Compound & Space group & Theory & Remark & Energy relative to the P42/mnm order [meV/atom] \\
\hline
magnesium tantalate & Cmmm, #65 & DFT (LDA) & doubtful: it includes the strain energy of another functional's geometry & 52.35 \\
Al$_2$TeO$_6$ & P$\bar{4}$2$_1$m, #113 & DFT-PBE & - & 184.0 \\
VCr2O6 & P-421m & DFT-PBE & doubtful: it includes the strain energy of another functional's geometry & -1.669 \\